{"compound": "NH2/H-terminated Si(100)-(2×1) (one of each per dimer, all NH2 on the same side of the dimer row)", "system": "tricarbonyl(trimethylenemethane)ruthenium adsorbed on a full inhibitor layer of butanethiol (bound by BuSH + NH2* → C4H9S* + NH3; 3.4 per nm²), less one molecule per cell,, 1.18 nm² cell", "method": "transition-state theory on rev-vdW-DF2//r2SCAN+rVV10", "remark": "not checked against measurements; with estimated vibrations", "log10(k_des/s⁻¹) for molecular desorption at 150 °C": 12.4}
{"compound": "Si0.5Ge0.5(100) with Si–Ge dimers each carrying OH on the Si and H on the Ge, the OH alternating sides along the row", "system": "tetrakis(dimethylamido)hafnium adsorbed, 1.22 nm² cell", "method": "transition-state theory on HSE06-D3(BJ)//r2SCAN+rVV10", "remark": "not checked against measurements; one random arrangement of the alloy", "log10(k_des/s⁻¹) for molecular desorption at 150 °C": 11.5}